Calculated properties

[HSE06] TaGeSb in P4/nmm, (1 0 0) surface, 11.1 Å thick: density of states N(E) averaged over approximately EF ± 0.2 eV = 0.395 states/eV per atom